Task: estimate the PBE0 result for thortveitite-type indium disilicate.
Answer: net magnetic moment μ 0.00 Bohr magnetons per atom

Q: What does r²SCAN give for Y2MgGa2 (P4/mbm)?
A: The net magnetic moment μ is 0.00 Bohr magnetons per atom.

Task: estimate the r²SCAN result for YNi4Ge2 (No. 62).
Answer: net magnetic moment μ 0.00 Bohr magnetons per atom

Task: estimate the HSE06+D3 result for germanium disulfide (No. 72).
Answer: net magnetic moment μ 0.00 Bohr magnetons per atom

Q: What does r²SCAN give for Ti5In2Sb (I4/mcm)?
A: The net magnetic moment μ is 0.00 Bohr magnetons per atom.

Task: estimate the rev-vdW-DF2 result for actinium oxybromide (No. 129).
Answer: net magnetic moment μ 0.00 Bohr magnetons per atom

Q: What does r²SCAN+rVV10 give for Cd2Sn2AsP3 (No. 5)?
A: The net magnetic moment μ is 0.00 Bohr magnetons per atom.

Task: estimate the r²SCAN result for SrPd2P2 (No. 139).
Answer: net magnetic moment μ 0.00 Bohr magnetons per atom

Task: estimate the r²SCAN result for Co3Se8 (No. 148).
Answer: net magnetic moment μ 0.09 Bohr magnetons per atom

Q: What does PBEsol give for La4SnBi2 (No. 122)?
A: The net magnetic moment μ is 0.00 Bohr magnetons per atom.

Q: What does r²SCAN+rVV10 give for MnIr5 (No. 10)?
A: The net magnetic moment μ is 0.00 Bohr magnetons per atom.

Q: What does r²SCAN+rVV10 give for sodium orthostannate (No. 2)?
A: The net magnetic moment μ is 0.00 Bohr magnetons per atom.